Pd2PtAg5 (Immm) | r2SCAN | formation energy: 0.01 eV/atom
Al5 Ba4 Ge1 Sr1 (P6̄m2, No. 187) | r2SCAN | absorptive part ε2 of the interband dielectric function averaged from 800 to 2500 nm: 23